DFT results

| crystal | system | functional | remark | result |
|---|---|---|---|---|
| gaseous [Cu(iPr-amd)]2 | name: (N,N'-diisopropylacetamidinato)copper dimer | r²SCAN-D4//ωB97X-D3(BJ) | not checked against measurements; the double hybrid and the other functionals disagree | ionization energy without geometry relaxation 5.78 eV; adiabatic ionisation energy 5.86 eV |
| gaseous NbFCl3 | name: trichlorofluoroniobium | r²SCAN-D4//ωB97X-D3(BJ) | not checked against measurements | ionization energy without geometry relaxation 7.91 eV; adiabatic ionisation energy 7.68 eV; vertical electron affinity EA_v 1.65 eV; adiabatic EA 2.14 eV; vertical detachment energy of the anion 2.54 eV |
| gaseous MnF2 | name: manganese difluoride | B2GP-PLYP-D3(BJ)//ωB97X-D3(BJ) | not checked against measurements | ionization energy without geometry relaxation 11.81 eV; adiabatic ionisation energy 11.32 eV |
| gaseous IrCp(C2H4)2 | name: (cyclopentadienyl)bis(ethylene)iridium | PBE0-D3(BJ)//ωB97X-D3(BJ) | not checked against measurements | ionization energy without geometry relaxation 7.46 eV; adiabatic ionisation energy 6.99 eV |
| gaseous GeMeF2 | name: difluoro(methyl)germanium | PBE0-D3(BJ)//ωB97X-D3(BJ) | not checked against measurements | ionization energy without geometry relaxation 9.46 eV; adiabatic ionisation energy 8.28 eV; vertical electron affinity EA_v 1.72 eV; adiabatic EA 2.38 eV; vertical detachment energy of the anion 2.83 eV |
| gaseous AlH(nPr) | name: hydrido(propyl)aluminium | B2GP-PLYP-D3(BJ)//ωB97X-D3(BJ) | not checked against measurements | ionization energy without geometry relaxation 7.12 eV; vertical electron affinity EA_v 0.50 eV; adiabatic EA 0.89 eV; vertical detachment energy of the anion 1.16 eV |
| gaseous RhCl4 | name: rhodium tetrachloride | CCSD(T)//ωB97X-D3(BJ) | not checked against measurements | ionization energy without geometry relaxation 10.13 eV; adiabatic ionisation energy 9.76 eV; vertical electron affinity EA_v 4.12 eV; adiabatic EA 4.75 eV; vertical detachment energy of the anion 5.12 eV |
| gaseous GeOF2 | name: difluorooxogermanium | PBE0-D3(BJ)//ωB97X-D3(BJ) | - | ionization energy without geometry relaxation 11.80 eV |
| gaseous Ni(MeCp)2 | name: bis(methylcyclopentadienyl)nickel | PBE0-D3(BJ)//ωB97X-D3(BJ) | - | ionization energy without geometry relaxation 6.47 eV; adiabatic ionisation energy 6.15 eV |
| gaseous In(NMe2)3 | name: tris(dimethylamido)indium | r²SCAN-D4//ωB97X-D3(BJ) | not checked against measurements | ionization energy without geometry relaxation 6.76 eV; adiabatic ionisation energy 6.73 eV; adiabatic EA 1.11 eV; vertical detachment energy of the anion 1.44 eV |
| gaseous InCl2(NSi2H6) | name: dichloro(disilylamido)indium | ωB97M-V//ωB97X-D3(BJ) | not checked against measurements | ionization energy without geometry relaxation 9.87 eV; vertical electron affinity EA_v 0.78 eV; adiabatic EA 2.28 eV; vertical detachment energy of the anion 3.46 eV |
| gaseous GeH3Me | name: methylgermane | CCSD(T)//ωB97X-D3(BJ) | not checked against measurements | ionization energy without geometry relaxation 11.33 eV; AIE (cation is a loosely bound fragment complex) 9.83 eV |
| gaseous Pd(O2CH) | name: (formato)palladium | B2GP-PLYP-D3(BJ)//ωB97X-D3(BJ) | not checked against measurements | ionization energy without geometry relaxation 9.54 eV; EA (adiabatic, to the rearranged anion) 1.69 eV; vertical detachment energy of the rearranged negative ion 2.22 eV |
| gaseous Ru(EtCp)Me(CO) | name: carbonyl(ethylcyclopentadienyl)(methyl)ruthenium | B2GP-PLYP-D3(BJ)//ωB97X-D3(BJ) | not checked against measurements | ionization energy without geometry relaxation 7.58 eV; adiabatic ionisation energy 7.14 eV; vertical electron affinity EA_v 0.91 eV; adiabatic EA 1.34 eV; vertical detachment energy of the anion 1.72 eV |
| gaseous ReS | name: rhenium monosulfide | ωB97M-V//ωB97X-D3(BJ) | not checked against measurements; a ground state's spin is unsure | ionization energy without geometry relaxation 8.03 eV; adiabatic ionisation energy 7.98 eV |
| gaseous HfCpH3 | name: (cyclopentadienyl)trihydridohafnium | CCSD(T)//ωB97X-D3(BJ) | not checked against measurements | ionization energy without geometry relaxation 9.81 eV; adiabatic IE with rearrangement upon ionization 8.01 eV; vertical electron affinity EA_v 0.12 eV; adiabatic EA 0.36 eV; vertical detachment energy of the anion 0.55 eV |